| compound | case | theory | remark | result |
|---|---|---|---|---|
| a-InGaZnO4 model prepared by cooling at 270 K/ps | In atom (neighbours O at 2.05, 2.13, 2.14, 2.15 and 2.27 Å; nearest metal Ga at 2.99 Å; 3.97 Å from the defect) at an O vacancy holding one H (charge 0; as H on metal; the missing O was bonded to 2 In and 1 Zn; nearest metals In at 1.8 Å, In at 2.0 Å, In at 2.6 Å, Ga at 3.2 Å and Ga at 3.3 Å) | DFT (r2SCAN) | a learned potential made the glass; this form is never the stable one in HSE06 | net s spin on the atom (in its PAW sphere) 0.017 electrons; net p spin on the atom (in its PAW sphere) 0.024 electrons; net d spin on the atom (in its PAW sphere) 0.012 electrons |
| amorphous In-Ga-Zn-O (In:Ga:Zn = 1:4:1) | O atom (neighbours Ga at 1.83 Å (which has 4 O), Zn at 1.97 Å (6 O), In at 2.08 Å (4 O); 3.33 Å from the defect) at an O vacancy (charge +1; the missing O was bonded to 1 In, 1 Ga and 1 Zn; nearest metals In at 2.0 Å, Ga at 2.1 Å, Zn at 2.2 Å, Ga at 3.3 Å and Ga at 3.7 Å) | LAK on r2SCAN geometries | a learned potential made the glass; this form is never the stable one in HSE06 | net s spin on the atom (in its PAW sphere) 0.005 electrons; net p spin on the atom (in its PAW sphere) 0.047 electrons |
| amorphous oxide of Ga and Zn in the atomic ratio 1:1 | O atom (neighbours Ga at 1.89 Å (which has 3 O), Zn at 1.99 Å (4 O), Zn at 1.99 Å (4 O), Zn at 2.11 Å (4 O); 3.16 Å from the defect) at an O vacancy holding one H (charge 0; as H on metal; the missing O was bonded to 2 Ga and 1 Zn; nearest metals Ga at 1.9 Å, Ga at 1.9 Å, Zn at 2.0 Å, Ga at 3.6 Å and Ga at 3.6 Å) | LAK on r2SCAN geometries | a learned potential made the glass; it may ionize in a larger cell; this form is never the stable one in HSE06 | net s spin on the atom (in its PAW sphere) 0.008 electrons; net p spin on the atom (in its PAW sphere) 0.045 electrons |
| amorphous oxide of Ga and Zn in the atomic ratio 1:2 | O atom (neighbours Ga at 1.79 Å (which has 3 O), Zn at 1.94 Å (4 O), Zn at 1.96 Å (4 O); 3.13 Å from the defect) at an O vacancy (charge +1; the missing O was bonded to 1 Ga and 2 Zn; nearest metals Ga at 1.9 Å, Zn at 2.2 Å, Zn at 2.3 Å, Zn at 3.3 Å and Zn at 3.4 Å) | LAK on r2SCAN geometries | a learned potential made the glass; this form is never the stable one in HSE06 | net s spin on the atom (in its PAW sphere) 0.005 electrons; net p spin on the atom (in its PAW sphere) 0.050 electrons |